Calculated properties

HSE06 on r2SCAN geometries run on amorphous indium-gallium oxide (1:2 In:Ga), In atom (neighbours O at 2.03, 2.06, 2.10 and 2.16 Å; nearest metal Ga at 3.19 Å; 4.99 Å from the defect) at an O vacancy (charge +1; the missing O was bonded to 1 In and 2 Ga; nearest metals In at 1.9 Å, Ga at 1.9 Å, Ga at 2.3 Å, Ga at 3.1 Å and Ga at 3.7 Å) (remark: a learned potential made the glass; this form is never the stable one in HSE06) finished: s-projected atomic spin population (PAW sphere) = 0.004 electrons, atomic p spin population (PAW sphere) = 0.004 electrons, local d spin magnetization in the PAW sphere = 0.001 electrons
r2SCAN+rVV10 run on amorphous SiO2 with 4.1 Si-CH3 per nm², Hf atom (in HfI3; bonded to 3 I, and to O of the surface) of reacted HfI4 (split into HfI3 (on O) and I (on Si)), coverage 0.69 per nm² (remark: one small patch, and a learned potential made the glass; other products may be lower) finished: length of the shortest hafnium–iodine bond = 2.67 Å, Hf-I bond length (max) = 2.69 Å, interatomic distance of the Hf-O bond (adsorbate to substrate) = 1.90 Å, height above the topmost non-hydrogen atom of the adsorbate-free surface = 1.2 Å
r2SCAN+rVV10 run on bare Ir(111), C atom (bonded to 2 H, C and Al) of intact adsorbed AlEt3, coverage 0.98 per nm² (remark: partly dissociated, with a bond stretched by over 18%) finished: length of the C–H bond = 1.10 Å, carbon–carbon bond length = 1.53 Å, length of the C–Al bond = 1.97 Å, height above the topmost non-hydrogen atom of the adsorbate-free surface = 3.7 Å
harmonic transition-state theory on rev-vdW-DF2 run on bimolecular surface reaction of MoCl4 and BH2 adsorbates to MoCl3 and BH2Cl adsorbates on the (110) face of molybdenum (remark: this method missed its lab check on barriers; only an estimate, as no saddle converged) finished: log10 of the forward rate constant in s⁻¹ at 200 °C, per site at unit coverages = -0.1, log10 of the forward rate constant in s⁻¹ at 300 °C, per site at unit coverages = 2.2, log10 of the forward rate constant in s⁻¹ at 400 °C, per site at unit coverages = 3.8, log10 of the backward rate constant in site⁻¹ s⁻¹ at 300 °C and unit coverages = 13.1